DFT results

According to DFT-LDA, Hf2H4Se3S [Cm, monoclinic] (remark: doubtful: it includes the strain energy of another functional's geometry) has a ΔH_mix relative to HfH2Se2 (C2/m) and HfH2S2 (C2/m) of -0.320 meV per atom. At the HSEsol level, HfH2SeS [C2/m] (remark: doubtful: it includes the strain energy of another functional's geometry) shows a ΔH_mix relative to HfH2Se2 (C2/m) and HfH2S2 (C2/m) of 1.937 meV per atom.